DFT results

crystal  symmetry  system  theory  result
PdSnSb  F-43m  -  r2SCAN  formation enthalpy -0.27 eV/atom
Mg4 O7 Zn3  I4/mmm  -3% isotropic strain within the (001) plane  SCAN+rVV10  calculated VBM–CBM gap 2.27 eV